Calculations on ordered K₀.₅Li₀.₅CuBr₂ (space group I222) with HISS yield a minimum optical phonon frequency ω_min at the Γ point (imaginary modes negative) of 31.38 cm-1. Calculations on TiIrCu4 (space group F-43m) with DFT-PBEsol yield a minimum optical phonon frequency ω_min at the Γ point (imaginary modes negative) of 89.55 cm-1, an electron-phonon interaction constant lambda of 0.367 and a conduction-electron mean free path at 300 K of 3.323 nm. Calculations on Ag₂CdSiSe₄ (space group I-42m) (uniaxial strain ∥ [001]: +0.5%) with B3LYP+SOC yield a minimum optical phonon frequency ω_min at the Γ point (imaginary modes negative) of 37.39 cm-1. Calculations on In2PbCl6 (space group R3) with PET-MAD-S 1.6 (machine-learned potential) yield a minimum optical phonon frequency ω_min at the Γ point (imaginary modes negative) of 31.70 cm-1. Calculations on SrCa₂Zn (space group P4/mmm) with PET-OMat-S (machine-learned potential) yield a minimum optical phonon frequency ω_min at the Γ point (imaginary modes negative) of 47.07 cm-1. Calculations on Nb₂Sn (space group Cmmm) (using the Hf₂Sn cell parameters) with DFT-HSE06 yield a minimum optical phonon frequency ω_min at the Γ point (imaginary modes negative) of 74.83 cm-1. With DFT-HSE06, we obtain for SrAu₄ZnIn (space group I-4m2) a minimum optical phonon frequency ω_min at the Γ point (imaginary modes negative) of 13.86 cm-1. With DFT-r2SCAN, we obtain for InCu (space group P6₃/mmc) a minimum optical phonon frequency ω_min at the Γ point (imaginary modes negative) of 100.6 cm-1. With DFT-PBEsol, we obtain for ZnZrO₃ (space group R-3) a minimum optical phonon frequency ω_min at the Γ point (imaginary modes negative) of 124.0 cm-1, a Tr(κ_L)/3 at 300 K of 4.221 W/(m K), a κ_L perpendicular to c at 300 K of 4.415 W/(m K), a c-axis phonon thermal conductivity κ_ph at T = 300 K of 3.833 W/(m K) and a lattice thermal conductivity (κ_xx + κ_yy + κ_zz)/3 at 300 K with one isotope per element of 4.244 W/(m K). Calculations on MgLaCo₂P₂ (space group P-3m1) with PET-OMat-S (machine-learned potential) yield a minimum optical phonon frequency ω_min at the Γ point (imaginary modes negative) of 105.5 cm-1. Calculations on Zn2In (space group Cmcm) with DFT-PBEsol yield a minimum optical phonon frequency ω_min at the Γ point (imaginary modes negative) of 28.60 cm-1. With DFT-r2SCAN, we obtain for ZrVSn (space group P4/nmm) a minimum optical phonon frequency ω_min at the Γ point (imaginary modes negative) of 79.58 cm-1. With rev-vdW-DF2, we obtain for K2NiF4-type Ca2SiO4 (space group I4/mmm) a minimum optical phonon frequency ω_min at the Γ point (imaginary modes negative) of 200.1 cm-1. Calculations on AgAlO2 (space group Pna21) (-3.6% biaxial strain in the (001) plane) with DFT-r2SCAN yield a minimum optical phonon frequency ω_min at the Γ point (imaginary modes negative) of 55.58 cm-1, a direction-averaged optical dielectric constant of 3.960 and a n_avg (long-wavelength limit, mean over directions) of 1.990. With DFT-PBEsol, we obtain for ScAl₅N₆ (space group P3m1) (+3% isotropic strain within the (0001) plane) a minimum optical phonon frequency ω_min at the Γ point (imaginary modes negative) of 102.6 cm-1, a Tr(κ_L)/3 at 300 K of 77.34 W/(m K), a κ_L perpendicular to c at 300 K of 96.42 W/(m K) and a lattice thermal conductivity (κ_xx + κ_yy + κ_zz)/3 at 300 K with one isotope per element of 77.39 W/(m K). Calculations on LaPtSbO6 (space group P312) (-1.6% biaxial strain in the (0001) plane) with DFT-r2SCAN yield a minimum optical phonon frequency ω_min at the Γ point (imaginary modes negative) of 118.7 cm-1, a direction-averaged optical dielectric constant of 4.470, a n_avg (long-wavelength limit, mean over directions) of 2.114 and an optical anisotropy Δn (n_e − n_o) of -0.172. With DFT (LDA), we obtain for tetragonal rutile SnO₂ (+1% isotropic strain within the (100) plane) a minimum optical phonon frequency ω_min at the Γ point (imaginary modes negative) of 46.53 cm-1. With vdW-DF3-opt2, we obtain for rock-salt HfN (space group Fm-3m) (shear strain of +3.6% between the [001] and [110] directions) a minimum optical phonon frequency ω_min at the Γ point (imaginary modes negative) of 492.2 cm-1. Calculations on ordered Mg₀.₂Cd₀.₈O (space group I4/m) with DFT-PBEsol yield a minimum optical phonon frequency ω_min at the Γ point (imaginary modes negative) of 107.8 cm-1. With DFT-HSE06, we obtain for Ag₂Au (space group I4/mmm) a minimum optical phonon frequency ω_min at the Γ point (imaginary modes negative) of 75.14 cm-1. With PET-MAD-S 1.6 (machine-learned potential), we obtain for TiTaCuC (space group R3m) a minimum optical phonon frequency ω_min at the Γ point (imaginary modes negative) of 114.7 cm-1. Calculations on B₄CO₄ (space group I-4) with SevenNet-l3i5+D3(BJ) (machine-learned potential) yield a minimum optical phonon frequency ω_min at the Γ point (imaginary modes negative) of 471.6 cm-1. With MACE-MPA-0 (machine-learned potential), we obtain for η-AuSn₄ (space group Ccce) (uniaxial strain ∥ [100]: -1.5%) a minimum optical phonon frequency ω_min at the Γ point (imaginary modes negative) of 17.67 cm-1. With DFT-r2SCAN, we obtain for Fe2SnGe (space group Fm-3m) a minimum optical phonon frequency ω_min at the Γ point (imaginary modes negative) of 163.7 cm-1.